Calculated properties

Compound; Symmetry; Functional; Result
Br8 Mn1 Zn2; C2/m; r2SCAN+U+rVV10; "hole eff. mass (b direction) 0.97 m0; effective hole mass along a direction tilted 9° from the normal to the a–b plane 1.7 m0; effective mass of holes at 9° to the a-axis 4.4 m0"
As1 Ge3 La2 Pd4; P4mm; r²SCAN; "intensity reflection coefficient at 450 nm 39 %; intensity reflection coefficient at 550 nm 46 %; intensity reflection coefficient at 633 nm 44 %; intensity reflection coefficient at 650 nm 44 %"
C1 Co1 La2 Ni1; P4/mmm; r²SCAN; "interband part of Im ε(ω) at a photon energy of 3 eV 9.9; interband part of Im ε(ω) at a photon energy of 5 eV 6.2"
Se4 Sn1 V1; C2/m; r2SCAN+rVV10; DOS(EF) (with SOC) 0.60 per eV per atom
ordered CaSe₀.₅S₀.₅; R3̄m; r²SCAN; "hole eff. mass (ab plane) 0.69 m0; effective hole mass along the crystallographic c axis 1.0 m0"
Co1 Ir1 Rh2; Cm; r²SCAN; "average Bader volume per Co atom 10.2 Å³; average Bader volume per Rh atom 13.8 Å³; average Bader volume per Ir atom 15.4 Å³"
Co3 Ru1 Zr2; R3̄m; r²SCAN; "minimum Co–Co interatomic distance 2.46 angstrom; minimum Co–Ru interatomic distance 2.53 angstrom; minimum Zr–Ru interatomic distance 2.89 angstrom"
CuFe2InSe4; I-42m; r2SCAN shifted to the HSE06 gap; "n⊥c (λ = 589 nm) 3.09; c-axis refractive index at 589 nm 3.19"
La4 Si1 Te3; P2/c; HSE06; calculated band gap in the presence of spin-orbit coupling 0.00 eV
Sc6Ru5Si; Cmmm; r²SCAN; E_form -0.6 eV atom⁻¹
Sr6InCr(BO3)6; R-3; r2SCAN+U; "electron DOS mass mde 9.3 m0; effective density of states in the conduction band at 300 K 7.1e+20 cm⁻³; splitting between the lowest CB and the next like-spin CB 0.00 eV; separation between the spin-up and spin-down conduction band minima 0.48 eV; mh 17 m0; mh* (DOS) 13 m0"
Bi2 Fe1 Pd9; P4/mmm; r²SCAN; "average Fe Bader charge 0.84 e; average Pd Bader charge -0.24 e; average Bi Bader charge 0.68 e"
V4CoAuC2; P-6m2; r²SCAN; calculated band gap in the presence of spin-orbit coupling 0.00 eV
CaInMo2O8; I-4; r2SCAN+U; "magnitude of the In quadrupole coupling constant 130 MHz; frequency of the uppermost In NQR line 21.7 MHz"
Ba5 O10 Ru2; C222₁; r²SCAN; "K/G 2.25; longitudinal sound velocity 4.64 km/s; shear sound velocity 2.45 km/s; vm 2.74 km/s; TD 322 K; minimum lattice thermal conductivity κ_min 0.83 W/m·K"
B2 Bi1 Ca3 Pd9; P3̄m1; r²SCAN; E_form -0.6 eV atom⁻¹